With HISS, we obtain for a germanium dangling bond with three oxygen neighbors close to the interface of nitrided GeO2 with Ge(001) (5.1 Å into the amorphous GeO2 from interface 1, total charge 0, reaction: Ge• + HCl → Ge-Cl + H) (remark: one path at one site in one model; not checked against measurements) a ΔE of reaction, isolated reactants to isolated products of 0.66 eV.
With LC-ωPBE, we obtain for a Si dangling bond (backed by three Si, a centre of the Pb family) near the interface of SiO2/Si(001) interface (model 3) (0.9 Å into the Si from interface 1, total charge 0, reaction: Si• + H2 → Si-H + H) (remark: one path at one site in one model; the same calculation in HSE06 missed its lab check) a ΔE of reaction, isolated reactants to isolated products of 0.96 eV.
With HISS, we obtain for Ge dangling-bond defect of the Ge_2O≡Ge type near the interface of Al2O3 on Ge(001) (0.9 Å into the Ge from interface 1, the upper (001) face of Ge against Al2O3, total charge 0, reaction: Ge• + H2 → Ge-H + H) (remark: one path at one site in one model; not checked against measurements) a ΔE of reaction, isolated reactants to isolated products of 1.32 eV.
Calculations on a near-interface Ge dangling bond with two Si and one Ge back-bonds at SiO2 on strain-relaxed Si0.5Ge0.5(001) (0.9 Å into the Si0.5Ge0.5 from interface 1, total charge 0, reaction: Ge• + H2 → Ge-H + H) with HISS (remark: one path at one site in one model; the same calculation in HSE06 missed its lab check) yield a ΔE of reaction, isolated reactants to isolated products of 1.19 eV.